DFT results

r²SCAN gives Mg2BeN2 [R-3m] an enthalpy of formation of -0.97 eV atom⁻¹.

r²SCAN predicts that Co4RhIr [P4/mmm] has an enthalpy of formation of 0.01 eV atom⁻¹.

r2SCAN+U gives Mn3CrO4 [Cmmm] an enthalpy of formation of -1.90 eV atom⁻¹.

r²SCAN predicts that PaCuGe [P63/mmc] has an enthalpy of formation of -0.41 eV atom⁻¹.

r²SCAN predicts that ScTa2B6 [P6/mmm] has an enthalpy of formation of -0.88 eV atom⁻¹.

PBEsol gives Sr4Pt5Cd [C2/m] an enthalpy of formation of -0.73 eV atom⁻¹.

r²SCAN predicts that CsHf2Zr4Si3Te6 [C2/m] has an enthalpy of formation of -1.00 eV atom⁻¹.

r2SCANh gives AuScS2 [Pnma] an enthalpy of formation of -1.39 eV atom⁻¹.

r²SCAN predicts that GaSi2PO2N4 [P1] has an enthalpy of formation of -1.47 eV atom⁻¹.

r²SCAN gives CaHf2N3 [Pnma] an enthalpy of formation of -1.78 eV atom⁻¹.

r²SCAN predicts that BaPb3Dy2Ta2O12 [R3] has an enthalpy of formation of -2.82 eV atom⁻¹.

r2SCAN+rVV10 predicts that TlSbTeO6 [Imma] has an enthalpy of formation of -1.31 eV atom⁻¹.

r2SCAN+rVV10 predicts that BaCuPH [P4/nmm] has an enthalpy of formation of -0.64 eV atom⁻¹.

r2SCAN+rVV10 predicts that NaLiIn2Se2S2 [P-3m1] has an enthalpy of formation of -1.03 eV atom⁻¹.

r2SCAN+rVV10 gives YIn7N8 [P3m1] an enthalpy of formation of -0.34 eV atom⁻¹.

r²SCAN gives FeCo4Ni3 [R-3m] an enthalpy of formation of -0.03 eV atom⁻¹.